Calculated properties

gamma-barium metaphosphate was studied in r²SCAN+rVV10, where its formation energy equals -2.78 eV/atom.
Within r²SCAN, Pt2Pa (space group I4/mmm) is found to have a formation energy of -1.16 eV/atom.
Within r²SCAN, PbHg2Y (space group P4/mmm) is found to have a formation energy of -0.42 eV/atom.
Within r²SCAN, GaCsO2 (space group C2/c) is found to have a formation energy of -1.89 eV/atom.
erlichmanite (osmium disulfide) was studied in HSE, where its formation energy equals -0.54 eV/atom. When it is measured, the formation enthalpy is -146.02 kJ/mol (298 K).
cubic CsSrCl3 (space group Pm-3m) was studied in r²SCAN+rVV10, where its formation energy equals -2.68 eV/atom.
ZnNaSi (space group P4/nmm) was studied in r²SCAN, where its formation energy equals 0.01 eV/atom.
Within r²SCAN+rVV10, BiLi3Se3 (space group R3c) is found to have a formation energy of -1.02 eV/atom.
Within r²SCAN, Ba2NaO (space group Cmme) is found to have a formation energy of -1.43 eV/atom.
CuZnTeI (space group P3m1) was studied in HSE, where its formation energy equals -0.48 eV/atom.
cubic CsGeI3 (space group Pm-3m) was studied in r²SCAN+rVV10, where its formation energy equals -0.92 eV/atom.
Within r²SCAN, TaNb3O10 (space group P1) is found to have a formation energy of -2.94 eV/atom.